First-principles data

ZnGeO3 (Pmma, orthorhombic) by r2SCAN => volume 12 Å³/atom